First-principles data

| crystal | space group | theory | remark | result |
|---|---|---|---|---|
| Cu5In | P2/m | GGA-PBEsol | doubtful: it relaxed to a cell whose proportions differ from the given one's by over 8% | density of states N(E) averaged over approximately EF ± 0.4 eV 0.321 states/eV per atom; highest Γ-point phonon frequency of the simulation cell 240.4 1/cm |
| SnGe2Sb2Te6 | R3m | rVV10 | - | density of states N(E) averaged over approximately EF ± 0.4 eV 0.259 states/eV per atom; polycrystalline shear modulus in the Voigt-Reuss-Hill approximation 17.56 GPa; Hill-averaged Young's modulus 44.58 GPa; single-crystal elastic constant C11 64.22 GPa; single-crystal elastic constant C12 23.90 GPa; single-crystal elastic constant C13 21.83 GPa |
| TiTe₂ (titanium telluride) | Pbcn, no. 60 | DFT-LDA | - | density of states N(E) averaged over approximately EF ± 0.4 eV 0.607 states/eV per atom; highest Γ-point phonon frequency of the simulation cell 289.7 1/cm |
| BeAg₂SnTe₄ (beryllium silver tin telluride) | I-42m, no. 121 | r²SCAN | - | density of states N(E) averaged over approximately EF ± 0.4 eV 0.186 states/eV per atom; highest Γ-point phonon frequency of the simulation cell 441.4 1/cm |